Calculated properties

SiC (P6_3mc, No. 186), C knock-on, 4H, one of the inequivalent sites, 4 bonds to Si, 192-atom cell, T = 0 K, recoil ~3° off [0001], 68° off the vector to a bonded neighbor, impact parameter b = 0.2 Å for Si lying 3.1 Å ahead, E_PKA = 97.2 eV, single run by HSE06 on r2SCAN geometries (remark: not checked against measurements) → E_stored (relaxed defect configuration) 17.79 eV
Si2N2O, recoiling N atom, sinoite structure, axes c < b < a, bonded to 3 Si, 200-atom cell at 0 K, kicked along [0.24 -0.08 -1], 35° from pointing at a bonded neighbour, on a line that passes 1.0 Å from the Si atom 1.4 Å ahead by r2SCAN molecular dynamics (remark: not checked against measurements) → excess energy of the relaxed damaged cell over the undamaged cell following a recoil of 20.6 eV 2.23 eV, excess energy of the relaxed damaged cell over the undamaged cell following a recoil of 22.6 eV 2.23 eV, excess energy of the relaxed damaged cell over the undamaged cell following a recoil of 24.8 eV 10.51 eV
indium gallium arsenide (InGaAs2), In knock-on, CuAu-ordered zinc-blende lattice, recoiling atom coordinated by 4 As, 144-atom supercell at 0 K, launched roughly 3° away from [001] (50° from the nearest bonded neighbour), 2.0 Å impact parameter on the As atom 1.7 Å ahead, one trajectory, recoil energy 18.8 eV by RPBE on r2SCAN geometries (remark: not checked against measurements) → E_stored (relaxed defect configuration) 4.45 eV
tungsten selenide (WSe2), W knock-on, 2H polytype, 6-fold Se-coordinated, 150-atom supercell at 0 K, r2SCAN+rVV10 lattice constants, recoil ~3° off a bond axis, pointing towards that neighbour, 3° from the nearest bond direction, 131° from the c axis, impact parameter 0.1 Å to the Se atom 2.5 Å ahead, single trajectory at a 17.2 eV recoil by RPBE on r2SCAN geometries (remark: not checked against measurements) → E_stored (relaxed defect configuration) 6.55 eV